According to LDA, Fe7Si4 (space group P-6m2) has a N(E) within ~0.4 eV of EF of 1.048 states/eV per atom, a DOS spin polarization near EF of -28.48 % and a max. atomic spin moment ms of 2.022 Bohr magnetons.